First-principles data

Q: What does GGA-PBEsol give for BaCo4InO7 (space group F-43m)?
A: The highest spin moment of any atom is 2.429 Bohr magnetons.